{"formula": "PbAl2S4 (lead aluminum sulfide)", "sg": "I422, tetragonal", "xc": "revTPSS", "harmonic mean of the directional hole effective masses [m0]": 1.053}
{"formula": "PtO2", "sg": "P-3m1", "case": "on the lattice of NiO2", "xc": "rVV10", "remark": "doubtful: it relaxed to a cell whose proportions differ from the given one's by over 8%; without LO-TO splitting", "highest Γ-point phonon frequency [cm^-1]": 585, "experiment": "unstrained PtO2 (α, P-3m1): highest zone-centre phonon = 560 cm⁻¹ (Eg, highest of Raman-active modes only, Raman scattering)"}